First-principles data

Ca2LaGa4 intermetallic in Immm, no. 71, (001) slab by r²SCAN => ΔE_ads of undissociated NH3 at the r²SCAN level -0.74 eV
antiperovskite Nd3SnN, (100) slab by r²SCAN => ΔE_ads of undissociated NH3 at the r²SCAN level -0.73 eV
CsCl-type TiCo, (110) slab by r²SCAN => ΔE_ads of undissociated NH3 at the r²SCAN level -0.98 eV
CoSn in P6/mmm, (0001) surface by r²SCAN => ΔE_ads of undissociated NH3 at the r²SCAN level -0.58 eV
Mg17CdAl11 in Cm, (110) surface by r²SCAN => ΔE_ads of undissociated NH3 at the r²SCAN level -0.91 eV
Hf3GeN in Cmcm, no. 63, (130) slab by r²SCAN => ΔE_ads of undissociated NH3 at the r²SCAN level -1.21 eV
HfNi6Si4 in R-3m, (02-21) surface by r²SCAN => ΔE_ads of undissociated NH3 at the r²SCAN level -1.50 eV
AsTe3 in R-3m, no. 166, (11-26) slab by r²SCAN => ΔE_ads of undissociated NH3 at the r²SCAN level -0.23 eV
BaAl2Si2 (barium aluminum silicide) in Pnma, no. 62, (001) slab by r²SCAN => ΔE_ads of undissociated NH3 at the r²SCAN level -0.68 eV
Ba3Hg8Sn3 in Immm, (123) surface by r²SCAN => ΔE_ads of undissociated NH3 at the r²SCAN level -0.73 eV
ZrNbB2 (zirconium niobium boride) in Amm2, no. 38, (001) slab by r²SCAN => ΔE_ads of undissociated NH3 at the r²SCAN level -1.12 eV
EuZn5 intermetallic in P6/mmm, no. 191, (10-10) slab by r²SCAN => ΔE_ads of undissociated NH3 at the r²SCAN level -0.74 eV
Zr6Cu7Zn16 in Fm-3m, (100) surface by r²SCAN => ΔE_ads of undissociated NH3 at the r²SCAN level -1.08 eV
Sc2SbS in Pnma, (111) surface by r²SCAN => ΔE_ads of undissociated NH3 at the r²SCAN level -1.29 eV
Nd3SbSe2 in Immm, no. 71, (010) slab by r²SCAN => ΔE_ads of undissociated NH3 at the r²SCAN level -0.88 eV
UCoSn intermetallic in P-62m, no. 189, (11-21) slab by r²SCAN => ΔE_ads of undissociated NH3 at the r²SCAN level -0.87 eV